Calculated properties

Pd3Pb2S2 (space group R-3m, no. 166); SCAN (remark: doubtful: it includes the strain energy of another functional's geometry); formation energy -0.5 eV per atom
CeRu2Si2 (space group I4/mmm, no. 139), ε_biax = -1.5% in the (001) plane; DFT (PBEsol); wavenumber of the lowest-lying optical phonon at the Brillouin zone centre (negative if imaginary) 119.0 1/cm
Sc2In2GaN5 (space group Cm); PET-OMat-S+D3(BJ) (machine-learned potential); formation energy -0.8 eV per atom
Zr2Ta3C5 (space group R-3m, no. 166); RPBE (remark: doubtful: it includes the strain energy of another functional's geometry); formation energy -0.8 eV per atom
NiAg (space group P4/mmm, no. 123); r2SCAN meta-GGA; magnetic moment 0.2 μ_B/atom
Sr2CrGe2O8 (space group P4bm, no. 100); PBE+U; magnetic moment 0.2 μ_B/atom
FeOCl-type titanium nitride bromide, uniaxial strain ∥ [001]: -1.5%; PBE+D3(BJ); theoretical lowest direct band-gap energy E_dir 0.570 eV
TaMnCoAl (space group F-43m, no. 216), uniaxial strain ∥ [110]: +1.5%; MACE-MPA-0 (machine-learned potential); atomic volume 13 Å3/atom
ordered Al0.5In0.5CuO2 (space group P2/m, no. 10); DFT (PBE) (remark: without LO-TO splitting); maximum zone-center phonon frequency (no LO-TO splitting) 676 1/cm
ordered W0.25Mo0.75Si2 (space group C2/m, no. 12), (001) plane strained biaxially by +1.6%, remaining dimensions unchanged; r2SCAN meta-GGA; density of electronic states g(E) within roughly 0.4 eV on either side of the Fermi level 0.105 states/eV per atom; ΔE vs. the undeformed cell 11.65 meV/atom; average in-plane normal stress (+ tensile, − compressive) 8.546 GPa
MoNbN2 (space group P4/mmm, no. 123); DFT (PBE) (remark: without LO-TO splitting); maximum zone-center phonon frequency (no LO-TO splitting) 416 1/cm
KBiZr2O6 (space group Amm2, no. 38); SevenNet-l3i5+D3(BJ) (machine-learned potential); atomic volume 15 Å3/atom
CsVMo2O8 (space group P-3m1, no. 164), +1.5% shear, axes [11-20] and [0001]; PET-OMat-S (machine-learned potential); ΔE vs. the undeformed cell 0.130 meV/atom; stress in shear 0.196 GPa
Ca2Mg4PBi3 (space group P3m1, no. 156); DFT (PBEsol) (remark: doubtful); conduction-band effective mass 0.08 m_0
Sc2GaY2N5 (space group I4/mmm, no. 139), uniaxial strain ∥ [100]: +0.5%; DFT (PBEsol) (remark: doubtful: the gap is so narrow that the bands may be crossed or inverted); theoretical energy band gap 0.1 eV
BaSr2Sn3O9 (space group P-3m1, no. 164); PET-OMat-S (machine-learned potential); wavenumber of the lowest-lying optical phonon at the Brillouin zone centre (negative if imaginary) -125.1 1/cm